With PET-MAD-S 1.6 (machine-learned potential), we obtain for cubic SnGe3Te4 (space group Pm-3m) (remark: doubtful: the cell and its end members may not have kept one structure) a mixing energy relative to SnTe and GeTe in the Fm-3m structure of 23.92 meV per atom.
With PW91, we obtain for SnGeTe2 (space group P4/mmm) (remark: doubtful: it includes the strain energy of another functional's geometry) a mixing energy relative to SnTe and GeTe in the Fm-3m structure of 32.70 meV per atom.